Computed values

r²SCAN+rVV10 run on Na3Ag4Sb4 [Immm], (114) surface finished: E_vac − EF = 4.21 eV
the Wannier-Mott model (on r²SCAN's masses and permittivity) run on ZrCoBi [F-43m] finished: excitonic binding energy EB from the Mott–Wannier model = 0.0498 eV, Wannier exciton Bohr radius aX = 7.8 Å
HSE06 run on Cu2ZnBr4 [P-42m, no. 111] finished: net spin moment = 0.00 μ_B/atom
r²SCAN run on Co2Si-type Ni2Ge finished: current spin polarization P (majority minus minority) = 0.00 %, minimum plasma frequency over all directions = 3.96 eV, largest principal value of the plasma frequency tensor = 4.28 eV, resistivity × mean free path (ρλ) = 12.2 10⁻¹⁶ Ω m², minimum ρλ over the transport axes = 11.2 10⁻¹⁶ Ω m², resistivity times electron mean free path along the axis where the product is largest = 13.9 10⁻¹⁶ Ω m²
PBEsol, with HSE06's band energies run on BiScO3 [R3c] finished: acoustic-phonon resistivity share ρac/ρ for electrons (nearest 5%) = 10 %, momentum relaxation time τm of electrons = 13 fs, best-axis electron mobility from a full-matrix-element calculation = 28 cm2/V·s, abs(S) at ne = 10¹⁸ cm⁻³ (same model) = 500 uV/K, m*_DOS (electrons, HSE06 bands) = 1.68 m₀, basal-plane electron mobility (tetragonal, trigonal or hexagonal crystal) = 26 cm2/V·s
r²SCAN+rVV10 run on AgAlSiTe4 [I-4, no. 82] finished: G-modulus = 19 GPa, Young's modulus of elasticity = 49 GPa
strained cells' levels (r²SCAN, without spin-orbit coupling) run on Al2Si2O7 [C2/c, no. 15] finished: hole deformation potential Ξh = 2.2 eV
r²SCAN run on Ge3SiO8 [P3221] finished: ΔHf = -2.07 eV/atom
r²SCAN+rVV10 run on In2TeSe4 [C2/m, no. 12] finished: ΔHf = -0.47 eV/atom
r²SCAN+rVV10 run on CuZnAuSiTe4 [I-4, no. 82] finished: maximum directional lattice thermal conductivity at 300 K from the Boltzmann transport equation with r2SCAN = 1.17 W/m·K
r²SCAN run on LiVAs [P4/nmm] finished: compression modulus = 57 GPa
r²SCAN run on Pr2Ga2Ge [Cmcm] finished: ΔHf = -0.86 eV/atom
phonons at Γ and the response to a field (r²SCAN) run on MgP2 [I4122, no. 98] finished: static dielectric constant used in AMSET = 10.8, ħω_po = 31 meV
r²SCAN run on TiGeSi [Cmcm], spin-orbit: if heavy finished: logarithmic average phonon frequency ω_log in r2SCAN, including any spin-orbit correction = 26.2 meV, product λ⟨ω²⟩ of EPC constant and mean square phonon frequency = 207 meV²
r²SCAN+rVV10 run on ZrNi2Al5 [I4/mmm, no. 139] finished: net spin moment = 0.00 μ_B/atom
the Boltzmann equation for a metal (r²SCAN, scaled by Ziman's formula, with PBEsol's spin-orbit correction) run on PtAg2 [Immm, no. 71], spin-orbit: if heavy finished: electrical resistivity due to phonon scattering at 77 K in the Ziman approximation, using r2SCAN with any correction for spin-orbit interaction = 0.81 uOhm cm